Calculated properties

With r2SCAN meta-GGA, we obtain for RbTeF5 (Pnma) a ratio of bulk modulus to shear modulus of 1.90, a longitudinal elastic wave velocity (vl) of 2.61 km s⁻¹, a sound velocity vT (shear mode) of 1.45 km s⁻¹, an average sound speed v_avg of 1.61 km s⁻¹, a θD of 184 K and a κph,min of 0.45 W/m·K. With r2SCAN+rVV10, we obtain for InS3Si (#162) a ratio of bulk modulus to shear modulus of 1.80, a longitudinal elastic wave velocity (vl) of 4.15 km s⁻¹, a sound velocity vT (shear mode) of 2.35 km s⁻¹, an average sound speed v_avg of 2.61 km s⁻¹, a θD of 278 K and a κph,min of 0.63 W/m·K. With r2SCAN meta-GGA, we obtain for GaIn2Sn (#123) (remark: metallic, and in good metals electrons carry most of the heat) a ratio of bulk modulus to shear modulus of 10.8, a longitudinal elastic wave velocity (vl) of 2.71 km s⁻¹, a sound velocity vT (shear mode) of 0.78 km s⁻¹, an average sound speed v_avg of 0.89 km s⁻¹, a θD of 91 K and a κph,min of 0.28 W/m·K. Calculations on Br4Li2Mg (#65) with r2SCAN meta-GGA yield a ratio of bulk modulus to shear modulus of 1.57, a longitudinal elastic wave velocity (vl) of 3.40 km s⁻¹, a sound velocity vT (shear mode) of 2.00 km s⁻¹, an average sound speed v_avg of 2.21 km s⁻¹, a θD of 229 K and a κph,min of 0.50 W/m·K. With r2SCAN meta-GGA, we obtain for CuF5In (#15) a ratio of bulk modulus to shear modulus of 2.50, a longitudinal elastic wave velocity (vl) of 5.03 km s⁻¹, a sound velocity vT (shear mode) of 2.57 km s⁻¹, an average sound speed v_avg of 2.88 km s⁻¹, a θD of 361 K and a κph,min of 1.0 W/m·K. With r2SCAN meta-GGA, we obtain for Ir5TaTi4 (#123) (remark: metallic, and in good metals electrons carry most of the heat) a ratio of bulk modulus to shear modulus of 2.63, a longitudinal elastic wave velocity (vl) of 5.12 km s⁻¹, a sound velocity vT (shear mode) of 2.57 km s⁻¹, an average sound speed v_avg of 2.88 km s⁻¹, a θD of 348 K and a κph,min of 0.94 W/m·K. With r2SCAN meta-GGA, we obtain for C2Ta2Ti (#15) (remark: metallic, and in good metals electrons carry most of the heat) a ratio of bulk modulus to shear modulus of 2.21, a longitudinal elastic wave velocity (vl) of 5.73 km s⁻¹, a sound velocity vT (shear mode) of 3.05 km s⁻¹, an average sound speed v_avg of 3.40 km s⁻¹, a θD of 435 K and a κph,min of 1.2 W/m·K. Calculations on Rh3ScZn2 (#164) with r2SCAN meta-GGA yield a ratio of bulk modulus to shear modulus of 2.40, a longitudinal elastic wave velocity (vl) of 5.40 km s⁻¹, a sound velocity vT (shear mode) of 2.80 km s⁻¹, an average sound speed v_avg of 3.13 km s⁻¹, a θD of 384 K and a κph,min of 1.0 W/m·K. With r2SCAN meta-GGA, we obtain for LaMg3Pt3Y2 (#38) (remark: metallic, and in good metals electrons carry most of the heat) a ratio of bulk modulus to shear modulus of 3.11, a longitudinal elastic wave velocity (vl) of 3.85 km s⁻¹, a sound velocity vT (shear mode) of 1.82 km s⁻¹, an average sound speed v_avg of 2.05 km s⁻¹, a θD of 218 K and a κph,min of 0.53 W/m·K. With r2SCAN+rVV10, we obtain for KHC2O4 (#14) a ratio of bulk modulus to shear modulus of 2.29, a longitudinal elastic wave velocity (vl) of 4.39 km s⁻¹, a sound velocity vT (shear mode) of 2.31 km s⁻¹, an average sound speed v_avg of 2.58 km s⁻¹, a θD of 335 K and a κph,min of 0.95 W/m·K. Calculations on CeNiP (#194) with r2SCAN meta-GGA (remark: metallic, and in good metals electrons carry most of the heat) yield a ratio of bulk modulus to shear modulus of 1.68, a longitudinal elastic wave velocity (vl) of 5.21 km s⁻¹, a sound velocity vT (shear mode) of 3.00 km s⁻¹, an average sound speed v_avg of 3.33 km s⁻¹, a θD of 378 K and a κph,min of 0.91 W/m·K. Calculations on Co7Sb2O12 (C2) with r2SCAN+U yield a ratio of bulk modulus to shear modulus of 2.71, a longitudinal elastic wave velocity (vl) of 6.32 km s⁻¹, a sound velocity vT (shear mode) of 3.14 km s⁻¹, an average sound speed v_avg of 3.53 km s⁻¹, a θD of 467 K and a κph,min of 1.4 W/m·K.